Calculations on B2NSb (Amm2) with LDA yield an electronic DOS in a window of about ±0.4 eV centered on the Fermi energy of 0.370 states/eV per atom.
With r2SCAN, we obtain for K3Cu2NiF9 (P4/mmm) a net spin moment of 0.1 μB per atom.
Calculations on MgCoO2 (P3m1) (on the lattice of MgMnO2) with PBE yield a mean nearest-neighbour distance of 2.028 angstrom and a mean distance d_avg of the 4 nearest atoms from the Co site of 2.039 angstrom.
With PBE, we obtain for Co4Ni4Si3Ge (Pm) a volume of 11 Å^3/atom.